| Formula | Symmetry | Theory | Remark | Energy of formation [eV per atom] |
|---|---|---|---|---|
| VPd | Pnma | HSE06 | doubtful: it includes the strain energy of another functional's geometry | -0.16 |
| TiTa2Mo | Immm | LDA | doubtful: it includes the strain energy of another functional's geometry | -0.05 |
| WC-type RuB | - | WC | doubtful: it includes the strain energy of another functional's geometry | -0.35 |
| HfTi2PtAu2Al3 | Amm2 | LDA | doubtful: it includes the strain energy of another functional's geometry | -0.70 |
| Ba4As2O | I4mm | MACE-MPA-0 (machine-learned potential) | - | -1.53 |
| Li4SrBi2 | R-3m | HSE06 | doubtful: it includes the strain energy of another functional's geometry | -0.78 |
| SrMgAu2Ge2 | P-3m1 | r2SCAN | - | -0.55 |
| Ru4NiAl2Ge3 | Cm | r2SCAN+rVV10 | doubtful: it includes the strain energy of another functional's geometry | -0.42 |